DFT results

| formula | symmetry | case | method | remark | net spin within the atom's Voronoi cell [electrons] |
|---|---|---|---|---|---|
| monoclinic HfO2 | P21/c, monoclinic | Mg_{Hf}–Sn_{Hf} complex, charge -1, spin 1/2, about C1 symmetry, nucleus: Hf with 7 O at 2.03 to 2.21 Å, 2.17 Å from the atom with the most spin | r2SCAN on HSE06 geometries | this charge is never the stable one | -0.013 |